In3P2As (P3m1)
functional: GGA-PBEsol
E<sub>form</sub>: -0.2 eV atom⁻¹

CuSn<sub>2</sub>SbCl<sub>8</sub> (P4mm, tetragonal)
functional: PET-MAD-S 1.6 (machine-learned potential)
remark: doubtful: it includes the strain energy of another functional's geometry
E<sub>form</sub>: -0.8 eV atom⁻¹